[r²SCAN] Ca2IrAlO6 [C2/m]: mean distance between the aluminum site and the 6 closest atoms = 1.889 Å
[HSE] Ca2AlNbO6 [C2/m]: mean distance between the aluminum site and the 6 closest atoms = 1.905 Å
[r²SCAN] AlScGe2O7 [C2]: mean distance between the aluminum site and the 6 closest atoms = 1.931 Å
[rev-vdW-DF2] ordered Al0.5In0.5Cl3 [C2/c]: mean distance between the aluminum site and the 6 closest atoms = 2.347 Å